Relaxed structures from a DFT study of a free-standing 0.2 nm thick (010) film of Ru2Si (Pnma); 1 atomic layer

They can include metastable forms, forms that only their symmetry keeps from distorting, and reference structures, such as a clean host or a free molecule. Many lattices were held, and may come from another functional.

A film (4 Ru and 2 Si atoms), relaxed in PBEsol:
6
Lattice="5.2693 0 0 0 7.3983 0 0 0 15" pbc="T T F"
Ru 2.931 1.893 7.464
Ru 0.002 1.967 7.464
Ru 1.451 3.931 7.464
Si 4.12 4.235 7.464
Ru 4.487 6.599 7.464
Si 1.464 7.289 7.464

A film (4 Ru and 2 Si atoms), relaxed in PBEsol:
6
Lattice="5.2693 0 0 0 7.3983 0 0 0 15" pbc="T T F"
Ru 0.095 1.821 7.5
Ru 2.73 1.878 7.5
Si 4.183 4.121 7.5
Ru 1.616 4.485 7.5
Ru 4.251 6.612 7.5
Si 1.548 6.977 7.5

A film (4 Ru and 2 Si atoms), relaxed in r2SCAN:
6
Lattice="5.2693 0 0 0 7.3983 0 0 0 15" pbc="T T F"
Ru 2.941 1.89 7.464
Ru 0.006 1.978 7.464
Ru 1.449 3.94 7.464
Si 4.12 4.241 7.464
Ru 4.489 6.574 7.464
Si 1.45 7.292 7.464

A film (4 Ru and 2 Si atoms, net moment 7.2 μB), relaxed in r2SCAN:
6
Lattice="5.2693 0 0 0 7.3983 0 0 0 15" pbc="T T F"
Ru 0.214 1.853 7.464
Ru 2.849 1.853 7.464
Si 4.165 4.089 7.464
Ru 1.532 4.546 7.464
Ru 4.165 6.558 7.464
Si 1.53 7.015 7.464
